First-principles data

We ran HSE06 on ZnSnSbP (Cc) and found that its calculated band-gap energy is 0.86 eV.
We ran HSE06 on Ba2EuNbO6 (C2/m) and found that its calculated band-gap energy is 3.71 eV.